Computed values

MgSc2N2F2 (space group F-43m) / DFT (PBEsol) / calculated energy gap 2.1 eV
TiPtSe4 (space group P-3m1, trigonal) / PBE+D3(BJ) / a 3.637 Å / unit cell dimension c 10.82 Å
CuInSTe (space group R3m, rhombohedral), Ni incorporated on the Cu sublattice (Ni_Cu), on 1 of 7 sublattice sites / DFT (PBEsol) / D(E) averaged from about 0.4 eV below to about 0.4 eV above EF 0.298 states/eV per atom
HfTiGe2 (space group Amm2) / PET-OMat-S (machine-learned potential) / min. optical phonon freq. at Γ (imag. as negative) 57.56 cm^-1
titanium orthosilicate (space group Pmc2_1, orthorhombic) / rigid-ion Morse (force field) / cell volume per atom 19 A^3/atom
sodium hydroxide, 2D slab / DFT (PBE) / calculated largest spacing between adjacent energy levels near the Fermi level 3.499 eV / calculated energy of the lowest unoccupied state relative to the highest occupied state 3.499 eV
ordered In0.5Ga0.5Se (space group R3m, rhombohedral), 2D slab, 2L / DFT-LDA (remark: doubtful) / IP 5.9 eV
B3N2P (space group Cm, monoclinic), neutral P on the N site (P_N) (site 4 of 4), 36-atom cell, chemical potentials of the pure elements / MACE-MPA-0 (machine-learned potential) (remark: doubtful: it relaxed to a cell whose proportions differ from the given one's by over 8%) / E_form 3.8 eV
Fe2CoNi (space group P4/mmm), (110) surface, 8.2 Å film / MEAM (force field) / surface energy γ 2.0 J m-2
Si5C4Ge (space group Cm), neutral Ge interstitial, 30-atom cell / rev-vdW-DF2 (remark: doubtful: the average over energy may be far from the value at the Fermi level itself, and can even change the other way) / D(E) averaged from about 0.4 eV below to about 0.4 eV above EF 0.099 states/eV per atom
PbSiGe2 (space group R3m, rhombohedral), Sb incorporated on the Ge sublattice (Sb_Ge) (next to 1 Pb and 3 Si), on 1 of 14 sublattice sites / DFT (PBE) / energy of substitution 0.3 eV
WMoO6 (space group Pmc21), sheet, 2 layers / LAK (remark: doubtful) / IP 9.2 eV